Calculated properties

formula	space group	case	method	result
ZnSnBi2	R3m	point defect V_Bi[0] (next to 3 Sn and 1 Zn), 28-atom cell	WC	average DOS within approximately ±0.4 eV of the Fermi level 0.387 states/eV per atom
YTaW4	F-43m	point defect V_Y[0], 24-atom cell, from the pure elements	MACE-MPA-0 (machine-learned potential)	formation energy 4.15 eV
In2PSb	R3m	-	SevenNet-0 (machine-learned potential)	incompressibility 38 GPa
Nb2SeS3Br4	Cm	-	PBE+D3(BJ)	direction-averaged hole mass mh (harmonic mean) 1.855 mₑ; GH 15.73 GPa; VRH Young's modulus 39.35 GPa; Γ-point frequency of the computational cell's topmost phonon branch 574.8 cm-1; ΔE_mix vs. C2/m NbSe2Br2 and C2/m NbS2Br2 4.355 meV/atom; isotropic Poisson ratio (VRH) 0.251